interstitial C segregant at a Σ9 symmetric tilt grain boundary in BCC Mo (boundary plane (114), tilt axis [1-10]), one C per 0.21 nm² of grain boundary, 0 K tensile test along the boundary normal without Poisson contraction, 36-site bicrystal, smallest width 4.5 Å, boundary separation 14 Å, strain referenced to the pristine bicrystal length, tensile positive by DFT (r2SCAN) -> stress along the loading direction at 0% strain -4.5 GPa, stress along the loading direction at 3% strain 7.9 GPa, stress along the loading direction at 6% strain 17.9 GPa, stress along the loading direction at 9% strain 25.5 GPa, stress along the loading direction at 12% strain 31.3 GPa, stress along the loading direction at 15% strain 35.3 GPa
HfCl4 on the wurtzite ZnO (10-10) surface, bare, coverage 0.75 × 10¹⁴ cm⁻², molecular state by RPA+rSE@PBEsol//r²SCAN+rVV10 (remark: not checked against measurements) -> adsorption energy, defined as E(adsorbate/surface) − E(surface) − E(free adsorbate) -4.05 eV
amorphous WO3 with 4.1 OH per nm² (a model of tungsten's native oxide), tetrakis(dimethylamido)hafnium adsorbed on a full inhibitor layer of trimethoxy(propyl)silane (bound by Si(nPr)(OMe)3 + H* → SiC5H13O2* + CH4O; 2.0 per nm²), 1.46 nm² cell by r²SCAN+rVV10 (remark: not checked against measurements; its electronic state is in doubt; may be too low, as electrons probably enter the slab's coarsely sampled conduction band; one patch of a glass that a learned potential made; the adsorbed precursor has a lower state, perhaps behind a barrier) -> molecular adsorption energy (negative if bound) -0.65 eV
P21/c ZrO2 with 12.5% of the cations replaced by Al, charge-balanced by O vacancies at 3.12% site concentration, relaxed lattice parameters and positions (zero stress), one Zr28Al4O62 SQS, no configurational averaging by r²SCAN+rVV10 -> one third of the trace of the static dielectric tensor at fixed strain 19.5, lowest principal static κ at fixed strain 16.6, intermediate principal value of the clamped static dielectric tensor 20.4, ε_max^S (static, largest principal value) 21.5